## amorphous In-Ga-Zn oxide (In:Ga:Zn = 10:1:1), O atom (bonded to 2 In and 1 Zn at 1.99 to 2.08 Å), defect-free, quenched sample 5
HSE06 on r²SCAN geometries results
remark: such values missed their lab check; a learned potential made the glass
quadrupole coupling C_Q of ¹⁷O: 5.03 MHz

## saddle-point geometry for O migrating into the stepped Ru(10-15) surface, the most weakly bound atom of an adsorbed layer of 4.9 O atoms/nm² (5 per cell), with the others left on the surface, between its most stable site on the surface and that up to 2.15 Å deep
rev-vdW-DF2 results
height of O above the clean surface's top atoms: -0.48 Å
distance from O to the nearest Ru: 1.95 Å
distance from O to the nearest other O of the layer: 2.65 Å
Bader charge of O: -0.89 e

## clean Si(001)-2×1, strained by +3.0% in its plane, neutral C atom on Si's site, 2.51 nm² cell
r²SCAN+rVV10 results
remark: a bare dimer is flat rather than buckled in some state; its k-points omit Γ, so the gap may be too wide; on this stretched face a flat dimer may be lower
computed gap of the thin slab with its surface states (with C in the fourth atomic layer (between the dimer rows)): 0.25 eV
computed gap of the thin slab with its surface states (with C in the fourth atomic layer (under a dimer row)): 0.35 eV

## Co on W's site beside O on Se's site in free-standing monolayer 2H-WSe2
HSE06 results
remark: such sites, shapes and spins missed their lab check
distance from the Co atom to its nearest neighbour, O (charge 0): 2.17 Å
Bader charge of the Co atom (charge 0): 0.85 e
distance from the O atom to its nearest neighbour, W (charge 0): 1.98 Å
Bader charge of the O atom (charge 0): -1.15 e
net spin moment (charge -1): 4 μB
distance from the Co atom to its nearest neighbour, O (charge -1): 2.20 Å

## the aqueous conversion of [Hf(C6H4O2)(OH)(H2O)4]⁺ (pentagonal bipyramidal, singlet, ligand bound by 2 phenolic O) to [Hf(C6H4O2)(OH)(H2O)5]⁺ (dodecahedral, singlet, ligand bound by 2 phenolic O), balanced by liquid water; ligand, in any protonation state: catecholate
r²SCAN-D4/SMD//B3LYP-D4 with no outer waters results
remark: not checked against measurements
standard Gibbs energy change at 25 °C: 24.3 kJ/mol

## B-ditantalum pentoxide, Ta-site Co
r2SCAN results
distance from the Co atom to its nearest neighbour, O (charge +5): 1.70 Å
displacement of the Co atom from the lattice site (charge +5): 0.59 Å
distance from the Co atom to its nearest neighbour, O (charge 0): 1.68 Å
displacement of the Co atom from the lattice site (charge 0): 0.18 Å
distance from the Co atom to its nearest neighbour, O (charge -3): 1.95 Å
displacement of the Co atom from the lattice site (charge -3): 0.10 Å

## Ga7AlAs8 (F-43m), Mn on Ga's site, an ordered alloy, on the 4a site with 4 As neighbours at a mean 2.46 Å
r2SCAN results
Bader charge of the Mn atom (defect charge 0): 0.94 e
Bader charge of the Mn atom (defect charge -1): 0.94 e

## monoclinic ZrO2 (P21/c), F on O's site next to Y on Zr's site, in its lowest form at each charge
DD-r²SCAN results
remark: not checked against measurements
transition level above valence band (0/-1): 5.67 eV
pressure coefficient of the transition level's height above the valence band (0/-1): 23 meV/GPa
pressure coefficient of the transition level's depth below the conduction band (0/-1): -21 meV/GPa